Simulation summary

Crystal & Method & Remark & E$_{a}$ for hopping along the fast-diffusion direction [eV] & Barrier for replacement of a surface-layer atom by the adatom (exchange process) [eV] \\
\hline
single Cu adatom on a pseudomorphic Cu monolayer on Pt(111) & PBEsol & not checked against measurements; the added element's arrangement is assumed & 0.061 & 0.298 \\